Simulation summary

When a (114)-oriented surface of palladium aluminum antimonide (Pd4AlSb) (Pnma) is calculated with r2SCAN, the surface energy is 1.23 J/m2. When the (114) surface of Sr2Pt4Si2As (I-4m2) is calculated with r2SCAN, the surface energy is 0.79 J/m2. We ran r2SCAN+rVV10 on a (101)-oriented surface of barium copper sulfur fluoride (BaCuSF) (P4/nmm) and found that its surface energy is 0.63 J/m2. When the (013) GaSi3C3N surface (Pm) is calculated with r2SCAN, the surface energy is 2.63 J/m2. When a (110)-oriented surface of thulium platinum silicide (TmPt2Si) (Pnma) is calculated with r2SCAN, the surface energy is 1.54 J/m2. When a (331)-oriented surface of LiIrIn2 intermetallic (Fm-3m) is calculated with r2SCAN, the surface energy is 0.98 J/m2. We ran r2SCAN on a (100)-oriented surface of NbV2 intermetallic (Fd-3m) and found that its surface energy is 2.77 J/m2. We ran r2SCAN on a (10-10)-oriented surface of magnesium cobalt germanide (MgCo6Ge6) (P6/mmm) (spin-restricted) and found that its surface energy is 1.65 J/m2. When the (11-20) surface of La3Pd4 (R-3) is calculated with PBEsol, the surface energy is 1.03 J/m2. When the (311) alpha-thorium surface is calculated with r2SCAN+rVV10, the surface energy is 1.52 J/m2. When the (101) defect chalcopyrite CdAl2Te4 surface is calculated with r2SCAN (remark: may be polar), the surface energy is 0.38 J/m2. When a (111)-oriented surface of Hf2Al intermetallic (I4/mcm) is calculated with PBEsol, the surface energy is 2.07 J/m2. When the (110) half-Heusler MgNiSb surface (spin-restricted) is calculated with r2SCAN, the surface energy is 1.10 J/m2. When a (10-1)-oriented surface of terbium palladium selenide (Tb6PdSe5) (C2/m) is calculated with r2SCAN, the surface energy is 0.71 J/m2. We ran r2SCAN on a (100)-oriented surface of ScNiCu intermetallic (Imma) (spin-restricted) and found that its surface energy is 1.84 J/m2. When a (103)-oriented surface of Re2Al intermetallic (I4/mmm) is calculated with PBEsol, the surface energy is 3.02 J/m2. We ran r2SCAN on the (10-14) surface of Sc2ZnO (R-3m) and found that its surface energy is 1.10 J/m2. When a (11-20)-oriented surface of cobalt aluminum oxide (CoAl3O6) (R3) (spin-restricted) is calculated with r2SCAN (remark: may be polar), the surface energy is 2.35 J/m2. When the (100) surface of YGa7Al24N32 (Cm) is calculated with r2SCAN, the surface energy is 2.04 J/m2. When the (0001) Sr2CuO2Cl surface (R-3m) is calculated with r2SCAN+rVV10, the surface energy is 0.68 J/m2. When a (001)-oriented surface of niobium gallium carbide (Nb4GaC2) (Cmcm) is calculated with PBEsol, the surface energy is 2.49 J/m2. When a (0001)-oriented surface of Co2Pd3 intermetallic (R-3m) is calculated with r2SCAN, the surface energy is 1.37 J/m2. When the (100) MgSnAsP surface (I2_12_12_1) is calculated with r2SCAN, the surface energy is 0.79 J/m2. When a (10-2)-oriented surface of bismuth niobium vanadium oxide (Bi3Nb12VO36) (P1) is calculated with r2SCAN (remark: may be polar), the surface energy is 0.75 J/m2. When the (10-13) surface of SrGaSn (P63/mmc) is calculated with PBEsol, the surface energy is 0.68 J/m2. When a (111)-oriented surface of tantalum silicide (Ta3Si2) (P4/mbm) is calculated with r2SCAN, the surface energy is 2.29 J/m2. When a (12-32)-oriented surface of Y2Pt3Cu intermetallic (R-3m) is calculated with r2SCAN, the surface energy is 1.57 J/m2. We ran r2SCAN on a (010)-oriented surface of ruthenium silicide (Ru2Si) (Pnma) and found that its surface energy is 2.39 J/m2. When a (10-12)-oriented surface of EuYIn intermetallic (P6_3/mmc) is calculated with r2SCAN, the surface energy is 0.86 J/m2. When a (11-20)-oriented surface of Th2RuAl3 intermetallic (P6_3/mmc) is calculated with r2SCAN, the surface energy is 1.47 J/m2. We ran r2SCAN+rVV10 on the (11-26) surface of hexagonal Rb3Bi (P63/mmc) (remark: perhaps lowered by a distortion) and found that its surface energy is 0.29 J/m2. When a (111)-oriented surface of Sc2OsRh intermetallic (Fm-3m) is calculated with PBEsol, the surface energy is 2.20 J/m2.